Simulation summary

Si (Fd3̄m), (100) cleavage through a layer of substitutional In on Si sites, In areal density 1.69 nm⁻², i.e. 1 per 4 in-plane primitive cells, uncharged cell, interlayer spacing 1.36 Å at the cut | r²SCAN (remark: not checked against measurements) | change in the relaxed work of separation per In atom (its segregation energy from the crystal to the new surface, negative if it embrittles) -1.53 eV | relative change in the relaxed work of separation (from the pure crystal's) -14.2 % | relaxed work of separation (both faces together) 2.51 J/m²
Co (P6₃/mmc), (0001) cleavage through a layer of substitutional In on Co sites, In areal density 4.78 nm⁻², i.e. 1 per 4 in-plane primitive cells, uncharged cell, interlayer spacing 1.98 Å at the cut | r²SCAN on rescaled PBEsol geometries (remark: the same calculation in PBEsol missed its lab check) | change in the relaxed work of separation per In atom (its segregation energy from the crystal to the new surface, negative if it embrittles) -2.37 eV | relative change in the relaxed work of separation (from the pure crystal's) -41.1 %
AlN (aluminum nitride) (P6₃mc), (101̄0) cleavage through a layer of substitutional In on Al sites, wurtzite-type, 1 In per 4 planar primitive cells (1.62 at./nm²), electrically neutral cell, fracture through the 1.79 Å gap between atomic planes, Al and N in the outermost layer of each face | r²SCAN (remark: not checked against measurements; may depend on the slab's thickness) | change in the relaxed work of separation per In atom (its segregation energy from the crystal to the new surface, negative if it embrittles) -0.66 eV | relative change in the relaxed work of separation (from the pure crystal's) -3.5 % | relaxed work of separation (both faces together) 4.67 J/m²